Computed values

formula	space group	theory	result
ScTaCr₄	F-43m	DFT (r2SCAN)	mean Bader charge (Sc) 1.48 e; mean Bader charge (Ta) 0.42 e; mean Bader charge (Cr) -0.47 e
Cu₅Au	Cmmm	DFT (r2SCAN)	mean Bader charge (Cu) 0.12 e; mean Bader charge (Au) -0.59 e
Ni₃AuSi₆	R-3m	DFT (r2SCAN)	mean Bader charge (Ni) -0.98 e; mean Bader charge (Au) -0.58 e; mean Bader charge (Si) 0.58 e
YAlSe₃	Ama2	r2SCAN+rVV10	mean Bader charge (Y) 1.98 e; mean Bader charge (Al) 2.22 e; mean Bader charge (Se) -1.40 e